First-principles data

Calculations on Y on Zr's site next to interstitial H in HfZrO4 [Pc] (net spin 1 μB at charge -1 and 0 μB at charge -2, in a metastable form at charge -1) with DD-r2SCAN (remark: one charge is never the lowest (negative U); the host also self-traps holes; such values missed their lab check) yield a full width at half maximum of the emission band at 0 K for hole capture at charge -2 of 0.51 eV.